First-principles data

r²SCAN+rVV10 run on AlSb4Y3 (No. 194) finished: volume = 31.1 Å³/atom
DFT (r2SCAN) run on B2MoO6 (No. 8) finished: density = 2.60 g/cm³, energy above competing phases = 60 meV/atom, cohesive energy = 6.17 eV/atom